Calculations on the point defect Pt_Al in alpha-Al2O3 in R-3c, no. 167 (net spin 1 μB at charge +2 and 0 μB at charge +1) with r2SCAN (remark: one charge would lose its carrier to a band; such energies were too low in their lab check) yield a photon energy of vertical emission on electron capture at charge +2, if radiative of 6.69 eV and a Franck-Condon photoionization energy for hole release from charge +2 of 0.46 eV.
With r2SCAN+rVV10, we obtain for a gain peak (mostly the antisymmetric deformation of CH3 bonded to three Mo) in the infrared difference spectrum (after less before, reacting groups only, field normal to the surface, 20 cm-1 line width) of the step InMe3 → InMe2* + Me* on bare Mo(110) surface (1.1 nm² cell) (remark: such values missed their lab check in r2SCAN+rVV10; the product may have lower forms) a wave number (harmonic) of 1282 1/cm.
With HSE06, we obtain for a nearest-neighbor Mo_In–F_i pair in bixbyite In2O3 (charge 0, spin 1, on the In site with 6 O at a mean 2.19 Å, about C1 symmetry, nucleus: In with 6 O at 2.11 to 2.21 Å, 3.41 Å from the atom with the most spin) a CQ(¹¹⁵In) of 189 MHz, a nuclear quadrupole coupling asymmetry η of 0.69, an atomic spin population (Voronoi partitioning) of 0.006 electrons, a l = 0 projected spin population in the atom's PAW sphere of 0.005 electrons and a p-orbital spin population in the atom's PAW sphere of 0.001 electrons.
Calculations on a nearest-neighbor C_O–Ta_Hf pair in ordered Hf0.5Zr0.5O2 in Pc, no. 7 (polar orthorhombic phase, Hf and Zr in alternate (001) planes, charge 0, spin 1/2, on the O site with 2 Hf and 1 Zr at a mean 2.11 Å, about C1 symmetry, nucleus: Zr with 6 O at 2.04 to 2.30 Å and 1 C at 2.26 Å, 2.26 Å from the atom with the most spin) with PBEsol on HSE06 geometries (remark: hardly checked against measurements for such a metal; this charge is never the stable one; the isotropic part lacks core polarization) yield an axial hyperfine parameter b of ⁹¹Zr (defined by A∥ = a + 2b) of -1.47 MHz.
With r2SCAN on HSE06 geometries, we obtain for a nearest-neighbor Sc_Hf–H_i pair in monoclinic HfO2 (charge +1, spin 1/2, about C1 symmetry, nucleus: Hf with 7 O at 2.02 to 2.26 Å, 2.15 Å from the atom with the most spin) an atomic spin population (Voronoi partitioning) of -0.013 electrons.
With r2SCAN+rVV10, we obtain for the etch step (*N)2SiCl2 + HF(g) → (*N)SiCl2F + *NH (HF breaking the Si-N back bond; once the site has reacted with 1 HCl; the site also has a dative bond to *NH2) on β-Si3N4(0001) with Cl and NH coverages of 6.0 and 6.0 nm⁻² (1.50 nm² cell) (remark: not checked against measurements; other bonds change too) a ΔEr for the best of the sites examined (separated reactants to product) of -2.27 eV.
With ωB97X-D3(BJ), we obtain for the gas-phase ligand exchange Rh(hfac)(CO)2 + SiH2Cl2 → RhH(CO)2 + SiHCl2OC(CF3)(CHC(CF3)(O)) (hfac: hexafluoroacetylacetonate) an entropy change of the reaction at 298 K and 1 bar of 36.3 J/(mol K) and a vibrational zero-point term in ΔrH of -6.0 kJ mol⁻¹.
Calculations on the point defect Y_Zr in monoclinic ZrO2 in P21/c, no. 14 (charge 0, spin 1/2, about C1 symmetry, nucleus: O with 2 Zr at 2.00 to 2.12 Å and 1 Y at 2.17 Å, 2.89 Å from the atom with the most spin) with DD-PBE0 on HSE06 geometries (remark: a lower, rearranged state exists) yield an isotropic part of the ¹⁷O hyperfine tensor of -5.60 MHz, a ¹⁷O anisotropic HFCC A_aniso (A∥ = A_iso + 2A_aniso) of -5.87 MHz, a ¹⁷O quadrupolar coupling constant CQ of -0.96 MHz and an atomic spin population (Voronoi partitioning) of 0.033 electrons.
Calculations on the removal of one surface atom as CO2(g) on diamond(111), with one H on each top C atom, after adsorbing 9.1 O per nm² (0.88 nm² cell) with HSE06//r2SCAN+rVV10 (remark: not checked against measurements; an upper bound) yield a lowest removal energy found among the sites, with any ligands supplied by the surface of 4.02 eV.
Calculations on the point defect Hf_Ga in 3C-GaP (net spin 1 μB at charge 0 and 2 μB at charge -1) with DD-r2SCAN yield an acceptor ionization energy (0/−) of 2.10 eV and a (0/−) charge transition level below the CBM of 0.26 eV.
Calculations on InN (space group P63mc) doped with 2.0×10²¹ cm⁻³ Te (6.25% of the N sublattice) (periodic array of neutral dopants, at the undoped r2SCAN lattice, no spin-orbit coupling) with r2SCAN (remark: the same calculation in HSE06 missed its lab check) yield a Fermi energy referenced to the VBM of 1.811 eV, an increase in the optical gap ΔEg,opt of 2.010 eV, an electron effective mass from the plasma frequency of 0.590 mₑ and a ħω_p of 2.16 eV.
Calculations on a nearest-neighbor B_C–N_C pair in beta-SiC (3C polytype, charge +1, spin 1/2, about Cs symmetry, nucleus: Si with 2 C at 1.87 Å, 1 B at 1.91 Å and 1 N at 1.92 Å, 1.91 Å from the atom with the most spin) with PBEsol on HSE06 geometries yield an atomic spin population (Voronoi partitioning) of 0.004 electrons.
Calculations on Y at the Cu(111)/Ta2N(0001) coincidence interface (trigonal Ta2N, Ta-terminated) (one solute atom per 0.72 nm², matched at 13:9 surface cells, rotated by 13.9°, Ta2N strained by -1.2% and -1.2%) with RPBE (remark: the same calculation in r2SCAN missed its lab check; an idealized interface, with no sites tried inside the Ta2N; the conductor would break within itself first) yield a change in Griffith work of interfacial separation per solute atom (Rice-Wang, negative if embrittling), solute on the Ta2N fracture surface of -0.58 eV.
Calculations on a nearest-neighbor Ca_Ga–V_O pair in monoclinic Ga2O3 (on the O site with 3 Ga neighbours at a mean 1.91 Å and the Ga site with 6 O neighbours at a mean 2.00 Å, net spin 0 μB at charge +1 and 1 μB at charge 0) with HSE06 (remark: one charge is never the lowest (negative U); one vibration describes it poorly; the host also self-traps holes; such values missed their lab check) yield an emission bandwidth at 0 K for hole capture by a center of charge 0 of 0.49 eV.
Calculations on the band of the symmetric C-H stretch of CH2 bonded to two C (one mode per cell) at the reacting site before the step O-H* + O-Ru(EtCp)* → (O)2Ru* + EtCpH (earlier: Ru(EtCp)(dmpd) binds at O-H and loses dmpd as Hdmpd; dmpd = 2,4-dimethylpentadienyl) on amorphous SiO2 surface model (OH coverage = 4.1 nm⁻²) (1.5 nm² cell) with rev-vdW-DF2 (remark: such values missed their lab check in r2SCAN+rVV10; one small patch, and a learned potential made the glass) yield a wave number (harmonic) of 2900 1/cm.
Calculations on a free-standing (100) slab of polar orthorhombic (Pca21) Hf0.5Zr0.5O2 with 6 cation layers (polar axis c, Hf and Zr in alternate planes, 1×2 cell, bare, doped with 2 Nd for Hf and 1 O vacancy per 51 Å² cell, dopants in the second cation layer at the face with the lower vacuum level before doping) with r2SCAN on r2SCAN+rVV10 geometries (remark: not checked against measurements; the doped film is only metastable) yield a Nd solution energy with hexagonal Nd2O3 as source and monoclinic HfO2 as sink of 0.690 eV per Nd and a dopant-induced change in the vacuum energy difference across the slab (surface with higher E_vac before doping minus the opposite surface) of 0.84 eV.
With harmonic transition-state theory on rev-vdW-DF2, we obtain for the reaction HCOOH* → COOH* + H* on Rh(211) precovered with 5.6 Cl per nm² (1.07 nm² cell) (remark: this method missed its lab check on clean surfaces' barriers; the layer rearranges into a higher form than its reference, and a lower one may exist; the barrier may be too high, as the path starts above the reactants' lowest state) a common logarithm of the rate constant of the back reaction in s⁻¹ per site, at 300 °C and unit coverages of 6.3.
Calculations on the reactant adduct in the vapor-phase protolysis step HfCl4 + CH3CH2OH → Hf(CH3CH2O)Cl3 + HCl (singlet) with PW6B95-D3(BJ)//ωB97X-D3(BJ) (remark: not checked against measurements) yield a ΔH(298 K) relative to separated reactants of -81.9 kJ mol⁻¹.
With PBEsol ΔSCF on HSE06 geometries, we obtain for a Ga atom (bonded to 2 N at 1.87 to 1.91 Å, 1 O at 1.93 Å and 1 F at 2.08 Å; bonded to the added F; 0.7 Å into the GaN from the interface at the Ga face (0001) of GaN) at an N vacancy with added F (charge +2; 1.4 Å into the GaN from the interface at the Ga face (0001) of GaN) in a stack of GaN with SiO2 films on its polar faces (remark: atoms' shifts narrowly missed their lab check; one small model of the interface; a final state kept from drawing electrons into an empty level) a ΔBE (Ga 2p, same atom, with defect minus without) of 1.43 eV, a Ga 2p ΔBE, initial-state part (with defect minus without, same atom) of 1.34 eV and a screening part of the defect-induced Ga 2p core-level shift (same atom, with vs. without the defect) of 0.09 eV.
With r2SCAN+rVV10, we obtain for a wurtzite Al0.67Sc0.33N(0001) capacitor with short-circuited Mo(110) electrodes (8 cation planes thick, ordered alloy with zigzag chains of the rarer cation, bcc Mo strained to fit the film, single domain, with 1/3 O added for each outermost cation at its top interface, polarized away from the top interface) (remark: the same calculation in HSE06 missed its lab check; an interface reacted) an electron SBH at the interface on the tail side of the polarization vector of 1.40 eV, a Φn (P pointing toward the interface) of 1.41 eV, a hole barrier height for polarization directed away from the interface of 1.91 eV and a Schottky barrier for holes ΦBp (P toward the contact) of 1.91 eV.
With ωB97X-D3(BJ), we obtain for a reaction intermediate along the gas-phase insertion pathway from RuCl2(CO)3 and SiF2 to Ru(SiClF2)Cl(CO)3 (singlet, with both the old and the new bonds) a r(Ru–Cl) of the scissile bond of 2.59 Å, a Ru-Cl MBO (bond broken on reaction) of 0.39, a distance between the Ru and Si atoms that become bonded in the reaction of 2.27 Å, a bond order (Mayer) of the Ru–Si bond formed on going from reactants to products of 0.93, a distance between the Si and Cl atoms that become bonded in the reaction of 2.14 Å and a bond order (Mayer) of the Si–Cl bond formed on going from reactants to products of 0.89.
Calculations on Sn randomly substituted for Al in CuAl2 in I4/mcm, no. 140 (6.2 per 100 lattice sites, or 9% of the Al sites, atoms at rest, averaged over directions) with LDA + Kubo-Greenwood on PBEsol geometries (remark: may be somewhat high, as the method gives the perfect crystal a resistivity too) yield a ρ_res of 3.5 uOhm cm and a residual resistivity per unit defect concentration of 0.57 μΩ cm per % of sites.
Calculations on grain-boundary Zn in fcc Cu (Σ13 symmetric tilt, plane (431), axis [-111]) (1.02 solute atoms per nm²) with r2SCAN (remark: this method missed its lab check) yield an E_seg at the most stable site (reference: most stable site in bulk Cu, negative = bound) of -0.19 eV.
Calculations on CH2CCHC(ads) on C-precovered Ir(111) with an C areal density of 3.9 × 10^14 cm⁻² (1.03 nm² cell) with rev-vdW-DF2 (remark: this method missed its lab check on clean surfaces; the search may have missed a lower arrangement of the layer) yield a formation energy w.r.t. CH4(g) + H2(g) of 4.41 eV and a change in adsorption energy relative to the clean surface (positive = weaker binding) of 0.85 eV.
Calculations on B_Si near the interface of SiO2 with the polar (0001) and (000-1) faces of 4H-SiC (3.7 Å into the 4H-SiC from interface 1, the Si face, (0001), of 4H-SiC against SiO2) with HISS (remark: one site in one model; the same calculation in HSE06 missed its lab check) yield an Et − Ev (0/-1), 4H-SiC of 0.82 eV.
With r2SCAN, we obtain for an added helium atom in amorphous Ru50Ta50 (mean over cells, without zero-point energy) (remark: not checked against measurements; for H in metallic glasses such barriers are mostly above the measured ones; a learned potential made the glass) an Ea,perm per atom (He gas reference) of 4.13 eV.
Calculations on polar orthorhombic (Pca21) HfO2 with La on 6.25% of the cation sites and compensating vacancies on 1.56% of the O sites ((001) film at -1% biaxial strain, one quasi-random Hf30La2O63 cell, uniform polarization reversal with oxygen crossing the cation planes, through Pbcm) with HSE06 on r2SCAN+rVV10 geometries (remark: not checked against measurements) yield an activation barrier for ferroelectric switching of 173.4 meV per formula unit.
With ωB97M-V/SMD//B3LYP-D4, we obtain for the Si-Si bond oxidation of SiH3-SiH3 (silicon cluster model) by HO2⁻ in aqueous solution (1 further explicit water, etchant at 1 mol/L, multistep oxidation) (remark: this method missed its lab check; with so few waters the separated reactants lie too high, so the etchant seems too reactive) a free energy of the pre-reaction complex with respect to the isolated reactants at 25 °C of 26.5 kJ mol⁻¹, an intermediate Gibbs free energy w.r.t. reactants at infinite separation (unbroken bond, 25 °C) of 9.8 kJ mol⁻¹, a G_rel of TS2 (Si–O formation, Si–Si and O–O scission, 25 °C, zero at isolated reactants) of 37.7 kJ mol⁻¹ and a product-complex free energy at 25 °C, referenced to the free reactants of -507.8 kJ mol⁻¹.
Calculations on interstitial H near the interface of HfO2 on Ga-terminated GaAs(001) (2.5 Å into the GaAs from interface 2, the lower cation-terminated (001) face of GaAs against HfO2, bonded to 1 As at charge +1, bonded to 1 Ga at charge -1) with TASK (remark: one site in one model; its depth differs with its charge; the same calculation in HSE06 missed its lab check) yield an effective U for charge state 0 of -0.43 eV.
Calculations on an ordered monolayer of the alkene C13H27N (Si-H* + R-CH=CH2 → Si-CH2CH2R*, R = 11-aminoundecyl) on Si(111), with one H on each top Si atom (5.21 molecules per nm², 2 per cell) with BEEF-vdW on rev-vdW-DF2 geometries (remark: not checked against measurements) yield a grafting energy per molecule from the vapour onto the ungrafted surface (favourable when negative) of -0.74 eV.
Calculations on interstitial V in TaC in Fm-3m with r2SCAN yield a partial charge on vanadium from Bader analysis of 1.04 e, a μ(V) of 0 μB, a relaxation volume of 20.4 Å3, a shortest V-C interatomic distance of 1.93 Å and a shortest V-Ta interatomic distance of 2.35 Å.
With HSE06 on r2SCAN geometries, we obtain for a Ga atom (bonded to 5 O at 1.89 to 2.05 Å) in amorphous InGaO_x (In/Ga = 1/2) (defect-free, quenched sample 7) (remark: such values missed their lab check; a learned potential made the glass) a nuclear quadrupole coupling constant C_Q of ⁷¹Ga of 11.5 MHz.